Computed values

At the r2SCAN level, a cerium dopant on a silicon site (Ce<sub>Si</sub>) in GeSi<sub>3</sub> (P-4m2, No. 115) (ordered alloy, host site 2g (neighbors: 2 × Si, 2 × Ge, ⟨d⟩ = 2.38 Å)) (remark: this charge state isn't settled) shows a distance from the Ce atom to its nearest neighbour, Si (charge 0) of 2.76 Å and a displacement of the Ce atom from the lattice site (charge 0) of 1.03 Å.